Computed values

* monoclinic BaPd(SeO₃)₂ (space group C2/c): r2SCAN+rVV10 E_form -1.42 eV atom⁻¹
* C5H7S2Br (space group P-1): r2SCAN+D4 E_form -0.10 eV atom⁻¹